Task: estimate the PBEsol result for AuZnH2 in P4/mmm.
Answer: electronic density of states near the Fermi level (within about 0.2 eV) 0.145 states/eV per atom

Task: estimate the PBEsol result for anatase HfO<sub>2</sub>.
Answer: static dielectric constant 12.8
In experiments on HfO2 (phase not stated), the static permittivity is 24.